At the PBEsol level, the (11$\bar{2}$0) surface of rhombohedral ordered In$_{0.25}$Al$_{0.75}$As$_{0.75}$Sb$_{0.25}$ (R3m) (6.3 Å film) shows an ionization energy of 5.12 eV.
At the LDA level, the (11$\bar{2}$0) surface of rhombohedral Pb$_3$SnS$_3$Se (R3m) (10.4 Å film) (remark: doubtful: the cell's symmetry or starting geometry may have kept it from a lower structure) shows an ionization energy of 4.75 eV.
At the r2SCAN level, the (010) surface of Ga3Al3Sb2PAs3 (Cm) (18.4 Å film) shows an ionization energy of 5.15 eV.
According to HSE06, the (001) surface of β-BiFeO3 (Pnma) (10.7 Å film) (remark: not the ground state; doubtful) has an ionization energy of 4.90 eV.
At the r2SCAN level, the (110) surface of NaRaIrH6 (F-43m) (8.4 Å film) (remark: doubtful: the cells may differ in a second way, such as a distortion that only some of them made, so their differences needn't come from the stated change) shows an ionization energy of 4.74 eV.
At the HISS level, the (010) surface of triclinic RbCdGeAs$_2$ (P$\bar{1}$) (15.6 Å film) shows an ionization energy of 4.16 eV.
According to HSE12, the (100) surface of monoclinic In$_2$AlAs$_3$ (C2) (6.3 Å film) has an ionization energy of 5.60 eV.
According to HISS, the (001) surface of pseudobrookite-type FeTi$_2$O$_5$ (15.0 Å film) has an ionization energy of 5.80 eV.
According to PBEsol, a sheet of BiSbTe3 has an ionization energy of 5.10 eV.
According to PBEsol, a (11$\bar{2}$0)-oriented film of K$_2$CuCoH$_6$ (about 11 Å thick (on the ordered crystal's own axes), with F for the outermost H) has an ionization energy of 4.32 eV.
At the HSE06 level, the (100) surface of Mg2AgGaSe4 (I-42m) (11.9 Å film) shows an ionization energy of 6.49 eV.
According to r²SCAN+D3(BJ), an atomically thin sheet of triclinic YAsS$_4$ (P$\bar{1}$) (1 layer) has an ionization energy of 6.98 eV.
At the HSE06 level, the (110) surface of tetragonal AgAlO$_2$ (I$\bar{4}$2d) (7.0 Å film) shows an ionization energy of 6.66 eV.
At the r2SCAN level, the (11-20) surface of CoAs2O6 (P-31m) (7.2 Å film) (remark: not the ground state) shows an ionization energy of 6.68 eV.
According to r2SCAN, the (110) surface of cubic Rb$_2$AgRhCl$_6$ (Fm$\bar{3}$m) (10.5 Å film) has an ionization energy of 6.22 eV.
At the optB88-vdW level, the (10$\bar{1}$0) surface of hexagonal ordered Sn$_{0.5}$Ge$_{0.5}$ (P6$_3$/mmc) (11.2 Å film, hydrogen-capped) shows an ionization energy of 4.30 eV.
At the PBEsol level, the (11$\bar{2}$0) surface of trigonal YGaN$_2$ (P3m1) (5.3 Å film) shows an ionization energy of 3.81 eV.
At the HISS level, the (11$\bar{2}$0) surface of rhombohedral LaOH (R$\bar{3}$m) (10.0 Å film) shows an ionization energy of 4.94 eV.
According to r2SCAN, the (11$\bar{2}$0) surface of rhombohedral ordered In$_{0.2}$Ga$_{0.8}$P$_{0.8}$As$_{0.2}$ (R3m) (5.9 Å film) has an ionization energy of 5.53 eV.
At the HISS level, the (010) surface of orthorhombic Ag$_2$TlAsS$_4$ (I222) (10.1 Å film) shows an ionization energy of 6.22 eV.
According to LDA, a neutral Va$_\text{Se}$ center (next to 1 As) in a sheet of AsSe$_2$ (30-atom cell) (remark: doubtful) has an ionization energy of 5.26 eV.
According to r²SCAN+D3(BJ), an atomically thin sheet of monoclinic ordered Sn$_{0.75}$Ge$_{0.25}$S$_{0.25}$Se$_{1.75}$ (Cm) (1 layer) (remark: doubtful) has an ionization energy of 6.20 eV.
At the SCAN level, the (010) surface of monoclinic ordered Bi$_2$S$_{2.5}$Se$_{0.5}$ (C2/m) (6.1 Å film) shows an ionization energy of 5.50 eV.
According to PBEsol, the (100) surface of orthorhombic Cs$_2$RbMnO$_4$ (Imm2) (15.7 Å film) has an ionization energy of 2.66 eV.
At the HSE06 level, the (11$\bar{2}$0) surface of hexagonal Lu$_2$O$_2$Se (P6$_3$/mmc) (3.7 Å film) shows an ionization energy of 6.40 eV.
According to HSE06+D3(BJ), an atomically thin sheet of orthorhombic VSe$_2$ (Cmce) (1 layer) has an ionization energy of 6.26 eV.
According to rVV10, an atomically thin sheet of trigonal ZrSn$_2$Se$_6$ (P$\bar{3}$1m) (2 layers) (remark: doubtful: the cells may differ in a second way, such as a distortion that only some of them made, so their differences needn't come from the stated change) has an ionization energy of 6.12 eV.
According to LDA, a (100)-oriented film of Mg$_2$TaN$_3$ (about 10 Å thick ({11-20} on the underlying hexagonal axes)) has an ionization energy of 5.05 eV.
According to r²SCAN+D3(BJ)-ATM, the (010) surface of monoclinic KRuO$_3$ (P2$_1$/c) (8.2 Å film) has an ionization energy of 4.39 eV.
At the HSEsol level, the (100) surface of triclinic CdGe$_2$O$_5$ (P$\bar{1}$) (9.7 Å film) shows an ionization energy of 7.98 eV.
According to PBEsol, the (010) surface of monoclinic BiAs$_3$Se$_6$ (P2$_1$/m) (3.8 Å film) has an ionization energy of 5.35 eV.
According to PBEsol, a (10$\bar{1}$0)-oriented film of MgCd$_2$S$_3$ (about 10 Å thick ({211} on the underlying cubic axes), with Hg for the outermost Cd) has an ionization energy of 5.45 eV.